Computed values

We ran optB88-vdW//rev-vdW-DF2 on surface-bound CHC on the Si-terminated (112) plane of tetragonal-phase MoSi2 (slab cell with a surface area of 1.24 nm²) (remark: not checked against measurements; the surface itself rearranges) and found that its mean formation energy per adsorbate (9.7 per nm², against CH4(g) and H2(g)) is 3.20 eV and its mean formation energy per adsorbate (12.1 per nm², against CH4(g) and H2(g)) is 3.52 eV.
We ran RPBE//rev-vdW-DF2 on the CH3O adlayer on the Si-terminated C54 TiSi2(111) surface (slab cell with a surface area of 1.36 nm²) (remark: not checked against measurements) and found that its mean formation energy per adsorbate (0.7 per nm², against CH4(g), H2O(g) and H2(g)) is 0.86 eV.
We ran r2SCAN+rVV10//rev-vdW-DF2 on atomic silicon overlayer on the ruthenium (10-15) surface (slab cell with a surface area of 1.35 nm²) and found that its mean formation energy per adsorbate (0.7 per nm², against SiH4(g) and H2(g)) is -2.45 eV, its mean formation energy per adsorbate (3.0 per nm², against SiH4(g) and H2(g)) is -2.23 eV, its mean formation energy per adsorbate (5.9 per nm², against SiH4(g) and H2(g)) is -2.10 eV, its mean formation energy per adsorbate (7.4 per nm², against SiH4(g) and H2(g)) is -1.97 eV, its mean formation energy per adsorbate (8.9 per nm², against SiH4(g) and H2(g)) is -1.82 eV and its mean formation energy per adsorbate (11.8 per nm², against SiH4(g) and H2(g)) is -1.57 eV.
We ran rev-vdW-DF2 on atomic bromine overlayer on the molybdenum (111) surface (slab cell with a surface area of 1.2 nm²) and found that its mean formation energy per adsorbate (10.0 per nm², against Br2(g)) is -2.17 eV.
We ran rev-vdW-DF2 on surface-bound NH2 on the (211) facet of rhodium (slab cell with a surface area of 1.07 nm²) (remark: lies above a mixture of thinner and denser layers in rev-vdW-DF2) and found that its mean formation energy per adsorbate (16.9 per nm², against NH3(g) and H2(g)) is 0.40 eV.
We ran RPBE//rev-vdW-DF2 on surface-bound CHC on the (111) facet of iridium (slab cell with a surface area of 1.03 nm²) and found that its mean formation energy per adsorbate (1.0 per nm², against CH4(g) and H2(g)) is 3.21 eV, its mean formation energy per adsorbate (1.9 per nm², against CH4(g) and H2(g)) is 3.30 eV, its mean formation energy per adsorbate (2.9 per nm², against CH4(g) and H2(g)) is 3.36 eV and its mean formation energy per adsorbate (3.9 per nm², against CH4(g) and H2(g)) is 3.41 eV.
We ran optB88-vdW//rev-vdW-DF2 on a layer of adsorbed CH2CHCH2 on silicon-terminated CoSi2 (111) (slab cell with a surface area of 1.12 nm²) (remark: not checked against measurements; the surface itself rearranges; the thin slab's top layer has slid) and found that its mean formation energy per adsorbate (4.5 per nm², against CH4(g) and H2(g)) is 2.65 eV, its mean formation energy per adsorbate (5.4 per nm², against CH4(g) and H2(g)) is 2.72 eV, its mean formation energy per adsorbate (6.3 per nm², against CH4(g) and H2(g)) is 2.76 eV and its mean formation energy per adsorbate (8.1 per nm², against CH4(g) and H2(g)) is 2.88 eV.
When an adlayer of IrCp on Al/Ir-terminated IrAl(110) (1.02 nm² cell) is calculated with r2SCAN+rVV10//rev-vdW-DF2 (remark: not checked against measurements), the mean formation energy per adsorbate (1.0 per nm², against Ir(s), CH4(g) and H2(g)) is 5.96 eV, the mean formation energy per adsorbate (2.0 per nm², against Ir(s), CH4(g) and H2(g)) is 6.09 eV, the mean formation energy per adsorbate (2.9 per nm², against Ir(s), CH4(g) and H2(g)) is 6.11 eV and the mean formation energy per adsorbate (3.9 per nm², against Ir(s), CH4(g) and H2(g)) is 6.18 eV.